Calculated properties

Crystal  Symmetry  System  Theory  Remark  Formation energy [eV]
Pt7Ag5  P2/m, No. 10  neutral missing Pt atom (next to 7 Ag and 5 Pt), 24-atom cell, Pt-rich  r²SCAN  -  0.86
ordered In0.125Ga0.875Se0.625S0.375  P3m1, No. 156  neutral interstitial Ga, 48-atom cell, from the pure elements  HSE06+D3(BJ)  doubtful: it includes the strain energy of another functional's geometry  2.02
Ga2Al5P7  Imm2, No. 44  neutral missing Al atom (site 3 of 3), 28-atom cell, from the pure elements  GGA-PBEsol  -  5.01
Sb4Te2S  R-3m  neutral S vacancy, 28-atom cell, from the pure elements  PET-MAD-S 1.6+D3(BJ) (machine-learned potential)  -  1.72
Pd2AuAgSn4  P2/m, No. 10  neutral Au antisite on the Ag site, 32-atom cell, from the pure elements  r²SCAN  -  -0.50
MgV2ZrO6  R3, No. 146  neutral interstitial F, 40-atom cell, from the pure elements  vdW-DF-cx  doubtful: it includes the strain energy of another functional's geometry  -2.43
ordered SnS0.75SeTe0.25  Pm, No. 6  neutral S antisite on the Sn site (next to 4 S and 2 Se), 24-atom cell, from the pure elements  rVV10  -  2.35
Co2AlGe  P4/mmm  neutral Ge vacancy, 32-atom cell, from the pure elements  r2SCAN+rVV10  -  1.49
strontium stannate (SrSnO3)  P21/m, No. 11  neutral missing O atom (site 1 of 3), 30-atom cell, from the pure elements  r2SCAN+rVV10  -  2.91
SnGeBi2Te5  R3m, No. 160  neutral Ge antisite on the Sn site, 36-atom cell, from the pure elements  rVV10  -  0.38
Sr4MoVO8  Cmmm  neutral O vacancy (next to 1 V), 28-atom cell, from the pure elements  WC  doubtful: it includes the strain energy of another functional's geometry  5.62
RbVP2S7  C2  neutral V interstitial, 33-atom cell, from the pure elements  r²SCAN  doubtful: a label or description may not fit the structure that was computed  -0.05
Y4AuAl3  P4/mmm, No. 123  neutral missing Y atom (14-fold site), 32-atom cell, from the pure elements  r2SCAN+SOC  doubtful: it includes the strain energy of another functional's geometry  1.58
Mg2ScSbO6  R3  neutral Sc interstitial, 40-atom cell, from the pure elements  r²SCAN  -  1.05
Sr2CuO2ClI  I4mm  neutral I vacancy, 35-atom cell, from the pure elements  MACE-MPA-0 (machine-learned potential)  -  1.80
Cd4SnS4Se  Cm  neutral S vacancy (site 3 of 4), 30-atom cell, from the pure elements  HSE  doubtful: it includes the strain energy of another functional's geometry  3.07